Simulation summary

When zirconium tungsten oxide (ZrW4O12) (space group P21/c) is calculated with r2SCAN+rVV10, the mass density is 8.44 g/cm^3, the energy above the convex hull of competing phases is 130 meV per atom and the crystal binding energy relative to isolated atoms is 6.75 eV atom⁻¹.
We ran Boltzmann equation in r2SCAN+rVV10 on α-Al4SiC4 and found that its fractional contribution of intermode tunnelling to κ_ph at room temperature from the phonon Boltzmann equation in r2SCAN is 1.09 %, its anisotropy factor κ_lat(max)/κ_lat(min) at room temperature from the BTE with the r2SCAN meta-GGA is 1.62, its worst-direction phonon thermal conductivity k_ph at room temperature (Boltzmann transport, r2SCAN) is 20.79 W/mK, its mean relative phonon linewidth at room temperature (BTE, r2SCAN) is 0.87 % and its average κ_L at room temperature (BTE, r2SCAN) is 29.33 W/mK.
When V5Cr (space group Cmmm) is calculated with r2SCAN+rVV10, from the optical spectrum, the free-carrier plasma frequency ω_p is 6.40 eV.
We ran Boltzmann equation in r2SCAN on barium gallium oxide (Ba4Ga2O7) (space group P21/c) and found that its mean relative phonon linewidth at room temperature (r2SCAN) is 10.3 %.
When 1T-lithium titanium disulfide is calculated with r2SCAN+rVV10, the signed spin polarisation of the current (majority +, minority −) is 33 %, the RMS Fermi velocity v_F,rms is 3.44 10⁵ m/s, the lowest Drude plasma frequency in any crystal direction is 1.26 eV, the ρ × λ is 27.6 10⁻¹⁶ Ω m², the resistivity times electron mean free path along the axis where the product is smallest is 20.2 10⁻¹⁶ Ω m² and the ρλ along the worst axis is 100.7 10⁻¹⁶ Ω m².
When alpha-MnMoO4-type chromium(III) vanadate is calculated with Boltzmann equation in the hybrid HSE06 (remark: without scattering by spins), the κ_L,max/κ_L,min at room temperature (HSE06, BTE) is 1.24, the lowest directional lattice thermal conductivity at room temperature from the Boltzmann transport equation with HSE06 is 10.29 W/mK, the average lattice thermal conductivity at room temperature from the Boltzmann transport equation (HSE06) is 11.49 W/mK and the average lattice thermal conductivity at room temperature for a grain size of 50 nm (HSE06) is 5.3 W/mK.
When ScNi3Si2 (space group C2/m) is calculated with r2SCAN, the mean atomic volume is 13 Å3/atom.
When In3AsSe2 (space group I4/mmm) is calculated with r2SCAN+rVV10, the bulk modulus K is 67 GPa.